formula & space group & case & theory & remark & formation energy relative to that of H's most stable site (extreme Al-rich limit, where a native defect costs no energy) [eV] \\
\hline
cubic Al3Sc & #221 & off-center H on the Al site & DFT (PBEsol) & not checked against measurements & 1.27 \\